Calculated properties

- Ti$_2$NBr (P$\bar{6}$m2, no. 187), (0001)-plane biaxial strain: +2%, cell clamped out of plane: DFT (PBE) (remark: without LO-TO splitting) ω$_{max}$(Γ) 358 cm-1
- PdNiSi2 (P21/m), +3% biaxial strain in the (001) plane: DFT (PBE) distance from Pd to its farthest first-shell neighbor 2.893 Å, out-of-plane strain normal to (001) -3.191 %